Computed values

When the dysprosium cobalt silicide DyCoSi$_{3}$ in No. 107 is calculated with a learned potential, the relative energy of the lowest competing CSP structure (this crystal = 0, both MLIP-relaxed) is 33 meV atom⁻¹.